{"compound": "intermetallic Hf4PdAu", "space_group": "P4/mmm", "method": "r2SCAN", "mean interband ε2 from 800 to 2500 nm": 35}
{"compound": "intermetallic Au8In2Al3", "space_group": "Cmmm", "method": "r2SCAN", "mean interband ε2 from 800 to 2500 nm": 60}